First-principles data

We ran PET-MAD-S 1.6 (machine-learned potential) on Ta3Ir4Cu (Pmmm) and found that its Voigt–Reuss–Hill shear modulus is 75.90 GPa, its Hill-averaged Young's modulus is 205.3 GPa, its νH is 0.353, its polycrystalline longitudinal elastic wave velocity vl is 4.226 km s⁻¹, its polycrystalline transverse sound velocity is 2.016 km s⁻¹ and its ΘD (elastic) is 272.0 K.
When In4Al2P3Sb3 (P3m1) (-1.6% uniaxial strain along [11-20]) is calculated with MACE-MPA-0 (machine-learned potential), the volume per atom is 28.9 Å³/atom.
We ran r²SCAN+SOC on HfTi2InB (P4/mmm) and found that its volume per atom is 17.2 Å³/atom.
When ZnInGaS4 (I-4) is calculated with r²SCAN+D4, the static dielectric constant ε0 is 9.0.
We ran r2SCAN on CrFeCoSi (F-43m) and found that its DOS within ~0.2 eV of EF is 0.524 states/eV per atom, its mean Fermi speed is 1.886 10⁵ m/s, its electron spin polarization in an energy window around EF is 99.82 % and its largest on-site spin moment is 1.813 μB.
We ran HSE06 on AlPS2Se2 (C2) (remark: doubtful: it includes the strain energy of another functional's geometry) and found that its heat of formation is -0.56 eV/atom.
We ran PBEsol on Ta2Hf5 (I4/mmm) and found that its volume per atom is 20.5 Å³/atom.
When MnSe (manganese selenide) (I-4m2) is calculated with LDA, the Γ-point frequency of the computational cell's topmost phonon branch is 242.6 1/cm and the largest on-site spin moment is 4.360 μB.